In2Se3 (space group #12), at 300 K by r2SCAN+rVV10 -> cubic forces at classical thermal displacements percent of harmonic 21, four phonon percent of heat carrying phonons scattering 12, tunnelling percent of conductivity 29